Within r2SCAN molecular dynamics, the recoil ejection of SiF2(OH) from the surface of reconstructed amorphous SiO2 with OH, plus 4.1 HF per nm² (1.45 nm² cell, 0 K, one simulation of a 15.33 eV kick along the outward normal to the whole SiF2(OH) unit, which is anchored by 1 Si-O bond and whose Si sits 2.76 Å below the top atom) (remark: a learned potential made the glass) is found to have an Ek of SiF2(OH) normal to the surface (t = 8.8 fs) of 13.29 eV, an Ek of SiF2(OH) normal to the surface (t = 19.3 fs) of 10.03 eV, an Ek of SiF2(OH) normal to the surface (t = 29.8 fs) of 7.46 eV, an Ek of SiF2(OH) normal to the surface (t = 43.3 fs) of 4.85 eV, an Ek of SiF2(OH) normal to the surface (t = 59.8 fs) of 2.62 eV and an Ek of SiF2(OH) normal to the surface (t = 85.3 fs) of 0.98 eV. Within LC-ωPBE-D3(BJ)/SMD//B3LYP-D4, the aqueous cleavage of the Hf-N bond of Hf(OH)3-NHHf(OH)3 (a cluster model of the oxidised surface of a nitride of Hf) by H3PO4 (3 further explicit waters, etchant at 1 mol/L, a path on which the metal first binds the new group) (remark: this method missed its lab check; no saddle was found, so a constrained structure stands in for it; includes the metal's uptake of water; the metal may hold too few waters; forms with a further bridge, which can be much lower, were left out) is found to have a Gibbs energy ΔG of the Hf–N bond-breaking transition state TS3 at 25 °C referenced to infinitely separated reactants of -172.3 kJ/mol. A lead-for-hafnium substitution in monoclinic HfO2 (space group P21/c) (charge +1, spin 1/2, about C1 symmetry, nucleus: Hf with 7 O at 2.04 to 2.21 Å, 2.14 Å from the atom with the most spin) was studied in PBEsol on HSE06 geometries (remark: the isotropic part lacks core polarization), where its A_iso(¹⁷⁷Hf) equals -11.3 MHz and its dipolar ¹⁷⁷Hf hyperfine coupling constant T (A∥ = a_iso + 2T) equals -0.34 MHz. An O atom (bonded to 3 In and 1 Zn; 3.19 Å from the defect) at interstitial H (charge +1; as a hydroxyl; nearest metals Zn at 2.3 Å, In at 2.6 Å, In at 2.6 Å, In at 2.6 Å and In at 3.0 Å) in amorphous In-Ga-Zn oxide (In:Ga:Zn = 3:1:1) was studied in HSE06 on r2SCAN geometries (remark: such values missed their lab check; a learned potential made the glass; the structure isn't a minimum in HSE06; includes a lasting rearrangement of the glass), where its electric quadrupole coupling constant C_Q of the O-17 nucleus equals 2.42 MHz. Within PBEsol ΔSCF on r2SCAN+rVV10 geometries, a Cl atom (bonded to Si of the surface; one of 2 alike) of reacted Cl2 (split into 2 × Cl (on Si)) on clean p(2×2)-reconstructed Si0.5Ge0.5(100) surface with asymmetric dimers (surface coverage 0.82 nm⁻²) (remark: one random arrangement of the alloy; other products may be lower) is found to have a binding energy Eb of the chlorine 2p3/2 level with respect to the vacuum level of the surface without adsorbates (calibrated to one measured line) of 203.58 eV. A surface Al atom (bonded to F and 3 N; 1.7 Å below the adsorbate-free surface's top heavy atom) beside intact adsorbed HNMe2 on AlN(0001) with 3/4 ML of F (1 ML = one per top-layer Al atom) (surface coverage 1.00 nm⁻²) was studied in r2SCAN ΔSCF on r2SCAN+rVV10 geometries (remark: its lab check passed, but had no case like this; the slab has an unscreened polarization field; the slab's own field lowers the top's lines by roughly 0.55 eV against the substrate's; its calibration, in a metal, may not carry over; a bond of the surface opens), where its binding energy Eb of the aluminum 2p3/2 level with respect to the vacuum level of the surface without adsorbates (calibrated to one measured line) equals 79.77 eV. Within HSE06, the phosphorus-boron pair (P_Si–B_C) in 3C-SiC (3C polytype, charge +1, spin 1/2, about Cs symmetry, nucleus: C with 4 Si at 1.88 to 1.91 Å, 3.07 Å from the atom with the most spin, mean of 2 alike) (remark: probably depends on the cell's size) is found to have an isotropic HFCC for ¹³C of 16.8 MHz, a ¹³C anisotropic hyperfine parameter b (A∥ = a + 2b) of 9.27 MHz, a Voronoi atomic spin population ρ of 0.086 electrons, a spin-up minus spin-down s occupation in the atom's PAW sphere of 0.004 electrons and a spin-up minus spin-down p occupation in the atom's PAW sphere of 0.051 electrons. Within r2SCAN on r2SCAN+rVV10 geometries, a β-Ga2O3 film (C2/m phase, (100) orientation, free-standing, 6 cation layers) (hkl referred to a 12.2×3.0×5.8 Å cell, p(2×1) surface cell, clean surfaces, 1 In substituting Ga per 35 Å², dopants at the film centre) (remark: not checked against measurements) is found to have a solution energy (taking up bixbyite In2O3 and giving off β-Ga2O3) of 0.350 eV per In and an absolute value of the change in the vacuum potential jump on dopant incorporation of 0.15 eV. Within r2SCAN+rVV10, a shorted capacitor of polar (Pca21) ZrO2 (111) between Ru(0001) electrodes (6 cation planes thick, hcp Ru strained to fit the film, abrupt single-domain model, polarization counted from cubic fluorite, with 1 O removed for each outermost cation at its top interface, polarized toward the top interface) (remark: the same calculation in HSE06 missed its lab check) is found to have an electron injection barrier at the electrode from which the polarization points away of 1.52 eV, a Schottky barrier for electrons ΦBn (P toward the contact) of 1.19 eV, a φBp at the interface where P points from the electrode into the film of 2.85 eV and a hole SBH at the interface on the head side of the polarization vector of 3.17 eV. Within RPBE//rev-vdW-DF2, CoH(PF3)4* → Co(PF3)4* + H* on Si-precovered Co/Si-terminated CoSi(100) (14.1 Si/nm²) (cell cross-section 1.56 nm^2) (remark: the surface itself rearranges) is found to have a TS energy vs. gas-phase reactant of 0.73 eV. Within LDA, the ZrSSe/ZrSe2 heterobilayer (ZrSSe on top, ordered Se-Zr-S from the bottom) under interlayer sliding from AbC AcB to AbC BaC stacking (atomic planes listed from the bottom, A/B/C for anions, layers strained to share one in-plane unit cell) (remark: not checked against measurements) is found to have an in-plane lattice constant of 3.682 Å. Within r2SCAN+rVV10, the etch step *GaCl + HCl(g) → *GaCl-Cl + H (on 1 Sb) (HCl splitting its H-Cl bond; once the site has reacted with 1 HCl) on clean GaSb(110) surface (supercell cross-section 1.58 nm²) (remark: its k-points omit Γ, so the gap may be too wide) is found to have a highest occupied level of the slab relative to the vacuum level before reaction of -5.32 eV and a slab conduction band minimum (CBM) including surface states, relative to vacuum, before reaction of -4.00 eV.